Calculations on the V_S defect in zinc-blende ZnS (in its lowest form at each charge) with DD-r2SCAN (remark: not checked against measurements) yield a (2+/0) defect level above the top of the valence band of 1.93 eV, a pressure coefficient of the (+2/0) charge transition level with respect to the valence band edge of -125 meV/GPa and a rate of change with pressure of E_C − E_T for the (+2/0) level of 186 meV/GPa. Calculations on interstitial B inside the layer in free-standing monolayer 2H-MoS2 with dielectric-dependent range-separated hybrid r2SCAN (remark: the same atoms are lower as another defect; such values missed their lab check) yield a (+/0) defect level above the top of the valence band of 1.46 eV, a (+/0) defect level below the bottom of the conduction band of 1.29 eV, a vacuum-aligned ε(+1/0) of -5.20 eV, a (0/−) defect level above the top of the valence band of 2.19 eV, a (0/−) defect level below the bottom of the conduction band of 0.56 eV and a vacuum-aligned ε(0/-1) of -4.47 eV. With DD-r2SCAN, we obtain for the Ni_i defect in corundum (alumina) (in its lowest form at each charge) (remark: not checked against measurements) a (2+/+) defect level above the top of the valence band of 6.01 eV, a pressure coefficient of the (+2/+1) charge transition level with respect to the valence band edge of -6 meV/GPa and a rate of change with pressure of E_C − E_T for the (+2/+1) level of 56 meV/GPa. Calculations on the Co_i defect in B1 magnesium oxide with HSE (remark: a lower state may be missing; less sure for a partly filled d or f shell; the host's gap may be too narrow; this method missed its lab check) yield a (3+/2+) defect level above the top of the valence band of 0.41 eV, a (3+/2+) defect level below the bottom of the conduction band of 6.13 eV, a (2+/+) defect level above the top of the valence band of 2.65 eV, a (2+/+) defect level below the bottom of the conduction band of 3.88 eV, a (+/0) defect level above the top of the valence band of 5.03 eV and a (+/0) defect level below the bottom of the conduction band of 1.51 eV. With dielectric-dependent range-separated hybrid r2SCAN, we obtain for Sb on Ge's site in free-standing monolayer GeS (puckered) (remark: the defect holds the carrier little better than the perfect sheet does; an unsure charge correction; such values missed their lab check) a (−/2−) defect level above the top of the valence band of 3.62 eV, a (−/2−) defect level below the bottom of the conduction band of -0.16 eV and a vacuum-aligned ε(-1/-2) of -2.52 eV. With DD-RSH-CAM, we obtain for the W_Si defect in 3C-silicon carbide (remark: spin-orbit coupling matters here, and is left out; less sure for a partly filled d or f shell) a (2+/+) defect level above the top of the valence band of 1.21 eV, a (2+/+) defect level below the bottom of the conduction band of 1.23 eV, a (+/0) defect level above the top of the valence band of 1.84 eV and a (+/0) defect level below the bottom of the conduction band of 0.61 eV. Measurements on SiC (4H, P63mc) find a defect level below the conduction band of 1.45 eV (for W, deep donor (+/0), approximate optical photoionization threshold, photo-induced absorption threshold). Calculations on an Cd atom dissolved interstitially in amorphous SiO2 (mean over cells' lowest sites) with HSE06 on r2SCAN geometries (remark: not checked against measurements; a learned potential made the glass) yield a (2+/+) defect level above the top of the valence band of 2.73 eV and a (+/0) defect level above the top of the valence band of 3.17 eV. With r2SCAN+rVV10 with HSE06 band edges, we obtain for the Sn_Se defect in monoclinic arsenic triselenide in No. 14 (on the 4e site with 2 As neighbours at a mean 2.41 Å) (remark: a charge may not be stable) a (−/2−) defect level above the top of the valence band of 1.74 eV and a (−/2−) defect level below the bottom of the conduction band of 0.26 eV. With DD-r2SCAN, we obtain for Si_N-O_N in beta-silicon nitride (in its lowest form at each charge) (remark: not checked against measurements) a (0/−) defect level above the top of the valence band of 4.53 eV, a pressure coefficient of the (0/-1) charge transition level with respect to the valence band edge of 38 meV/GPa and a rate of change with pressure of E_C − E_T for the (0/-1) level of -23 meV/GPa. With r2SCAN with HSE06 band edges, we obtain for interstitial N in MgAl2O4 spinel in Fd-3m (remark: a lower state may be missing; the host's gap may be too narrow) a (+/0) defect level above the top of the valence band of 2.68 eV, a (+/0) defect level below the bottom of the conduction band of 4.50 eV, a (0/−) defect level above the top of the valence band of 3.82 eV and a (0/−) defect level below the bottom of the conduction band of 3.36 eV. Calculations on As on N's site in wurtzite GaN in P63mc (net spin 1 μB at charge +1 and 0 μB at charge 0) with DD-r2SCAN yield a (+/0) defect level above the top of the valence band of 0.60 eV and a (+/0) defect level below the bottom of the conduction band of 3.09 eV. When GaN (P63mc) is measured, the defect level above the valence band is 0.6 eV (for As, donor-like state, approximate value). With HSE, we obtain for interstitial Li in ZrO2 in P42/nmc (remark: a lower state may be missing; the host's gap may be too narrow; this method missed its lab check) a (+/0) defect level above the top of the valence band of 5.70 eV and a (+/0) defect level below the bottom of the conduction band of 0.04 eV. Calculations on the Ta_i defect in cubic dysprosium oxide with HSE (remark: a lower state may be missing; spin-orbit coupling matters here, and is left out; less sure for a partly filled d or f shell; the host's gap may be too narrow; this method missed its lab check) yield a (2+/+) defect level above the top of the valence band of 4.21 eV, a (2+/+) defect level below the bottom of the conduction band of 1.26 eV, a (+/0) defect level above the top of the valence band of 4.58 eV, a (+/0) defect level below the bottom of the conduction band of 0.89 eV, a (0/−) defect level above the top of the valence band of 5.09 eV and a (0/−) defect level below the bottom of the conduction band of 0.38 eV. Calculations on the N_i defect in 2H-tungsten diselenide in No. 194 with G0W0@r2SCAN + r2SCAN+rVV10 relaxation energies (remark: not converged with the cell's size; a lower state may be missing; not checked against measurements) yield a (+/0) defect level above the top of the valence band of 0.10 eV. With DD-RSH-CAM, we obtain for interstitial Zn in HfZrO4 in P-1 (an ordered alloy) (remark: a lower state may be missing; this method missed its lab check) a (2+/0) defect level above the top of the valence band of 5.08 eV and a (2+/0) defect level below the bottom of the conduction band of 1.43 eV. Calculations on N-for-S substitution in a freestanding 1T-phase SnS2 monolayer with dielectric-dependent range-separated hybrid r2SCAN (remark: such values missed their lab check) yield a (0/−) defect level above the top of the valence band of 2.15 eV, a (0/−) defect level below the bottom of the conduction band of 1.43 eV and a vacuum-aligned ε(0/-1) of -5.88 eV.